crystal	system	functional	remark	electron binding energy of occupied level 9, numbered downward from the highest with degenerate levels taken together [eV]	electron binding energy of occupied level 10, numbered downward from the highest with degenerate levels taken together [eV]	electron binding energy of occupied level 11, numbered downward from the highest with degenerate levels taken together [eV]	electron binding energy of occupied level 12, numbered downward from the highest with degenerate levels taken together [eV]
gaseous CHFClI	name: chlorofluoroiodomethane	G0W0@ωB97X-D3(BJ)//ωB97X-D3(BJ)	not checked against measurements	21.3	23.3	27.2	38.8